| compound | symmetry | method | result |
|---|---|---|---|
| K1 O4 Pb1 V1 | Pnma, orthorhombic | DFT (r2SCAN) | electrons per atom (filled shells, V 3d) 3.0; band centre from the valence band top (filled shells, V 3d) -3.11 eV; electrons per atom (filled shells, O 2p) 4.9; band centre from the valence band top (filled shells, O 2p) -2.09 eV |
| Ag2 Mn1 Se6 V2 | C2/m, monoclinic | DFT (r2SCAN) | electrons per atom (filled shells, Se 4p) 4.6; band centre from the Fermi level (filled shells, Se 4p) -3.18 eV |